DFT results

| Compound | Symmetry | System | Method | Quadrupole coupling eQVzz/h of ¹¹⁵In [MHz] | Net spin on the atom (in its Voronoi cell) [electrons] |
|---|---|---|---|---|---|
| bixbyite In2O3 | Ia-3 | Mg on In's site next to Sn on In's site, charge +1, spin 1/2, on the In site with 6 O at a mean 2.18 Å and the In site with 6 O at a mean 2.19 Å, about C1 symmetry, nucleus: In with 6 O at 2.11 to 2.29 Å, 2.29 Å from the atom with the most spin | r2SCAN on HSE06 geometries | 166 | -0.005 |